Simulation summary

BaO₄S (No. 62) / GW (G₀W₀@r2SCAN) / theoretical minimum direct band gap 9.63 eV / Z_VBM 0.81 / QP weight at the CBM 0.87 / theoretical band gap in the presence of spin-orbit coupling 9.60 eV / theoretical minimum vertical band gap in the presence of SOC 9.63 eV